formula; symmetry; theory; result
Ti3WC4; R-3m, No. 166; the Boltzmann equation for a metal (on r2SCAN's electron-phonon coupling, with PBEsol's spin-orbit correction); "mean free path of electrons at 300 K in r2SCAN, with any correction for spin-orbit coupling 5.7 nm; phonon-limited resistivity at 300 K in r2SCAN, with any correction for spin-orbit coupling 35.86 μΩ cm; resistivity at 300 K of a square wire 8 nm wide in r2SCAN, with any correction for spin-orbit coupling 55.0 μΩ cm; Drude lifetime of the electrons at 300 K in r2SCAN, with any correction for spin-orbit coupling 7.3 fs; ratio of the highest to the lowest resistivity by direction 1.20; phonon-limited resistivity at 300 K along the best direction 31.84 μΩ cm"
Y4P3; R-3m, No. 166; phonons alone in r2SCAN, at 300 K; "mean free path of electrons at 300 K in r2SCAN, with any correction for spin-orbit coupling 14.2 nm; phonon-limited resistivity at 300 K 30.52 μΩ cm"